Calculated properties

compound & space group & case & theory & result \\
\hline
O6Si2Sn & C2 & with the lattice vectors of GeSi2O6 & LDA & mean distance to the nearest neighbour 1.651 Å; mean distance from the Sn site to its 4 nearest neighbours 1.923 Å \\
ScFePd & Imma & on the lattice of ScRuPd & PBE & mean distance to the nearest neighbour 2.690 Å; mean distance from the Fe site to its 6 nearest neighbours 2.601 Å \\